AuSr2Ba6 (space group Fm-3m); DFT-r2SCAN; electrons outside the atoms per formula unit: 0.14
TcBaH9 (space group P63/mmc); DFT-HSE06; calculated least direct gap: 4.50 eV; calculated band gap with spin-orbit coupling: 4.43 eV
Ga2CuPdSr (space group I-4m2); DFT-r2SCAN; resistivity times mean free path along worst axis: 17.6 ×10⁻¹⁶ Ω m²
CdCa2SrBr8 (space group P2/m); r²SCAN+rVV10; distance to the next valence band: 0.01 eV
skutterudite Os4LaAs12; DFT-r2SCAN; mean Bader charge (La): 1.69 e; mean Bader charge (Os): -0.13 e; mean Bader charge (As): -0.10 e
SrPd2SbAs (space group P4/nmm); DFT-r2SCAN; bulk modulus: 89 GPa
Zr4HfC5 (space group I4/mmm); DFT-r2SCAN (remark: metallic, and in good metals electrons carry most of the heat); electronic thermal conductivity by Wiedemann Franz at 300 K: 39 W/(m K); bulk over shear modulus: 1.32; longitudinal sound speed: 7.78 km/s; transverse sound speed: 4.78 km/s; mean sound speed: 5.27 km/s; Debye temperature: 668 K; minimum lattice thermal conductivity: 1.7 W/(m K)
TiScGe (space group I4/mmm); DFT-r2SCAN; interband ε2 (3 eV): 12; interband ε2 (5 eV): 8.9
Pt3Y (space group P63/mmc); DFT-r2SCAN; mean Bader charge (Y): 1.81 e; mean Bader charge (Pt): -0.60 e
Fe2BaO4 (space group P6322); r²SCAN+U; net magnetic moment: 0.00 μB/atom
Pt6YGe (space group P4/mmm); DFT-r2SCAN; formation energy: -0.63 eV/atom
NbLi3O4 (space group I4/mmm); DFT-r2SCAN; distance to the next valence band: 0.00 eV
SrRh12B6 (space group R-3m); DFT-r2SCAN; states at the Fermi level per eV per atom of its element (Sr 4d): 0.18; states at the Fermi level per eV per atom of its element (Rh 4d): 1.06; states at the Fermi level per eV per atom of its element (B 2p): 0.13
Sc2LiRb3Cl9 (space group P-3m1); r²SCAN+rVV10; net magnetic moment: 0.07 μB/atom
Y3Co2Ge4 (space group C2/m); DFT-r2SCAN; plasma frequency: 2.18 eV; rms Fermi velocity: 3.26 ×10⁵ m/s; resistivity times mean free path: 37.4 ×10⁻¹⁶ Ω m²; lowest plasma frequency: 0.74 eV; highest plasma frequency: 3.13 eV; resistivity times mean free path along best axis: 18.2 ×10⁻¹⁶ Ω m²
Bi2GeSe4 (space group R3m); r²SCAN+rVV10; elastic constant (C11): 85.6 GPa; elastic constant (C12): 26.6 GPa; elastic constant (C13): 20.7 GPa; elastic constant (C33): 36.7 GPa; elastic constant (C44): 23.0 GPa; elastic constant (C14): 11.4 GPa